r2SCAN predicts that monoclinic TiNbO4 (space group P21, No. 4) (remark: doubtful: it includes the strain energy of another functional's geometry) has a formation energy per atom of -2.9 eV/atom.

MACE-MPA-0 (machine-learned potential) predicts that PbSnSTe (space group R3m) has a formation energy per atom of -0.4 eV/atom.

r2SCAN predicts that cubic Cs2AgInI6 (space group Fm-3m, No. 225) has a formation energy per atom of -1.2 eV/atom.

PBEsol gives trigonal MgZnO2 (space group P3m1, No. 156) a formation energy per atom of -2.1 eV/atom.

rSCAN gives B1 hafnium mononitride a formation energy per atom of -2.0 eV/atom. In the lab, it shows a formation enthalpy of -374 kJ/mol (298 K).

PBE+D3(BJ) gives hexagonal Ge3Sb4 (space group P63/m, No. 176) (remark: doubtful: it includes the strain energy of another functional's geometry) a formation energy per atom of 0.3 eV/atom.

TPSS gives In3Li5O4 (space group C2/m) (remark: doubtful: it includes the strain energy of another functional's geometry) a formation energy per atom of -1.2 eV/atom.

MACE-MPA-0 (machine-learned potential) gives tetragonal CrWN2 (space group P4/mmm, No. 123) a formation energy per atom of -0.2 eV/atom.

SevenNet-l3i5 (machine-learned potential) gives rhombohedral Cd2SnGeO6 (space group R3, No. 146) a formation energy per atom of -1.4 eV/atom.

r2SCAN+rVV10 gives PbSiP2 (space group P3m1) (remark: doubtful: it includes the strain energy of another functional's geometry) a formation energy per atom of 0.0 eV/atom.

optB88-vdW gives monoclinic W4Se5Te3 (space group Cm, No. 8) (remark: doubtful: it includes the strain energy of another functional's geometry) a formation energy per atom of -0.3 eV/atom.

PBEsol predicts that HfSnSe4 (space group Imma) has a formation energy per atom of -0.8 eV/atom.

PBE gives cubic TiNb (space group Pm-3m, No. 221) a formation energy per atom of 0.1 eV/atom.

PET-OMat-S (machine-learned potential) gives trigonal MgMnTe2 (space group P3m1, No. 156) a formation energy per atom of -0.5 eV/atom.

LDA gives cubic Ta4Co7Ge6 (space group Im-3m, No. 229) (remark: doubtful: it includes the strain energy of another functional's geometry) a formation energy per atom of -0.4 eV/atom.

vdW-DF-C09 predicts that orthorhombic Ba3Al2Pb2 (space group Immm, No. 71) has a formation energy per atom of -0.5 eV/atom.

PBEsol gives Mg6SeTe5 (space group Cmmm) a formation energy per atom of -0.9 eV/atom.

MS2 predicts that monoclinic MgSn2GeO4 (space group Cm, No. 8) (remark: doubtful: it includes the strain energy of another functional's geometry) has a formation energy per atom of -1.4 eV/atom.

PBE predicts that cubic lithium barium fluoride (LiBaF3) (space group Pm-3m, No. 221) has a formation energy per atom of -3.5 eV/atom.

PBE+U gives hexagonal Ag4CrSnO6 (space group P6322, No. 182) a formation energy per atom of -1.2 eV/atom.

PBE+U predicts that GdPtZn (space group Pnma) has a formation energy per atom of -0.9 eV/atom.

RPBE gives cubic CoNiCuAl (space group F-43m, No. 216) (remark: not the ground state) a formation energy per atom of -0.2 eV/atom.

PBE gives tetragonal lead scandium niobate (Pb2ScNbO6) (space group P4/mmm, No. 123) a formation energy per atom of -2.4 eV/atom.

rev-vdW-DF2 gives rhombohedral Ge2BiSb3S8 (space group R3m, No. 160) a formation energy per atom of -0.3 eV/atom.

optB86b-vdW gives monoclinic HfTi3Si3Ge (space group Pm, No. 6) (remark: doubtful: it includes the strain energy of another functional's geometry) a formation energy per atom of -0.7 eV/atom.

PET-MAD-S 1.6 (machine-learned potential) gives HgGeBi2 (space group P3m1) a formation energy per atom of 0.2 eV/atom.

revPBE gives rhombohedral TaNb2ZrN4 (space group R3m, No. 160) a formation energy per atom of -1.2 eV/atom.

SCAN gives orthorhombic InAl2PAs2 (space group Imm2, No. 44) (remark: doubtful: it includes the strain energy of another functional's geometry) a formation energy per atom of -0.5 eV/atom.

PBE gives Y2CoNi5 (space group R3m) a formation energy per atom of -0.3 eV/atom.

rev-vdW-DF2 gives rhombohedral PbZnS2 (space group R3m, No. 160) a formation energy per atom of -0.6 eV/atom.

PBE predicts that PtNi3SiGe3 (space group Pm) (remark: doubtful: it includes the strain energy of another functional's geometry) has a formation energy per atom of -0.4 eV/atom.

PET-MAD-S 1.6 (machine-learned potential) predicts that rhombohedral Ta3Ti2V2C7 (space group R-3m, No. 166) has a formation energy per atom of -0.8 eV/atom.